Calculated properties

Task: estimate the r2SCAN+rVV10 result for a full inhibitor layer of butanal (bound by butanal → C4H8O*, opening a bond of the surface) on amorphous Si3N4, surface groups: 4.3 NH2/nm² + 4.3 NH/nm² (surface cell area 1.16 nm², 0.9 molecules nm⁻²) (remark: one more molecule would fit; one patch of a glass that a learned potential made; the slab has a lower form; this layer may not form).
Answer: energy of the highest occupied electronic state of the slab with respect to the vacuum level -4.72 eV and lowest unoccupied level of the slab relative to vacuum -0.81 eV

Task: estimate the DFT (r2SCAN) result for the 8 O atoms (those within 4 Å of the defect) at interstitial H (charge -1; as H on metal; nearest metals Ga at 1.6 Å, Ga at 3.3 Å, Zn at 3.5 Å, Zn at 3.5 Å and Ga at 3.6 Å) in amorphous InGaZnO4 of low density (4.75 g/cm³) (remark: not checked against measurements; a learned potential made the glass; usually not the lowest form at this charge; includes a lasting rearrangement of the glass; without the cell's charged background, about 0.2 eV higher per unit of positive charge).
Answer: mean O 1s ΔBE (initial state, same atoms, defective minus defect-free) -0.12 eV

Task: estimate the DFT (r2SCAN) result for a V_O filled by one H in amorphous In-Ga-O, In:Ga = 3:1 (mean across sites) (remark: a learned potential made the glass; not checked against measurements; in r2SCAN it would probably ionise first at some sites).
Answer: lowest Eb, metal-bound H → OH, single hop, charge +1 1.15 eV and Ea,min of a single metal-to-metal H hop, q = +1 1.63 eV

Q: What does RPBE//rev-vdW-DF2 give for the reaction Al(CH3)* → Al* + CH3* on Ru(0001) (remark: this method puts whole depositions too far uphill)?
A: The ΔE_rxn (species adsorbed separately) is 0.72 eV.

Task: estimate the PBE0-D3(BJ)/SMD//B3LYP-D4 result for the aqueous cleavage of the Al-O bond of Al(OH)F(H2O)-OAl(OH)2(H2O) (a cluster model of Al2O3) by water (3 further explicit waters, in pure water, hydrolysis) (remark: this method missed its lab check; includes the metal's uptake of water; the metal may hold too few waters; forms with a further bridge, which can be much lower, were left out).
Answer: complexation free energy at 25 °C (reactant complex minus separated reactants) -15.8 kJ/mol, Gibbs energy of the transition state relative to the separated reactants (Al-O breaks and H transfer, 25 °C) 17.0 kJ/mol and ΔG(separated reactants → product complex) at 25 °C -8.3 kJ/mol

Q: What does ωB97M-V//ωB97X-D3(BJ) give for gaseous Ru(chd)(CO) (name: carbonyl(1,3-cyclohexadiene)ruthenium)?
A: The Ru 4d contribution to the orbital occupied by the extra electron at the optimized anion geometry is 48 %, the C 2p contribution to the orbital occupied by the extra electron at the optimized anion geometry is 38 %, the O 2p contribution to the orbital occupied by the extra electron at the optimized anion geometry is 5 %, the portion of the geometry-optimised anion's extra-electron orbital falling outside the shells occupied in the free atoms is 7 % and the r.m.s. radius of the attached electron's orbital in the geometry-optimised anion is 2.0 angstrom.

Task: estimate the r2SCAN with HSE06 band edges result for Zr on Hf's site in HfO2 (Pca21) (with the pure elements as reservoirs) (remark: not checked against measurements).
Answer: formation energy for EF in the middle of the band gap 0.17 eV and defect charge state q (EF at midgap) 0.00 e

Q: What does RPBE//r2SCAN+rVV10 give for the etch step (*O)3Si(OH) + HBr(g) → (*O)3SiBr + H2O(g) (HBr replacing OH) on OH-covered SiO2 (101) surface (α-cristobalite model) with 4.9 (Si-O)3Si-OH groups per nm² (cell area 1.63 nm²) (remark: not checked against measurements)?
A: The reactant adsorption energy before reaction (negative means binding) is -0.08 eV, the reaction energy from the separated reactants to the separated products is 0.25 eV, the ΔE (separated reactants → separated products, best site) is 0.21 eV, the reaction energy before product desorption, relative to the separated reactants is -0.03 eV and the energy to desorb the gaseous product is 0.28 eV.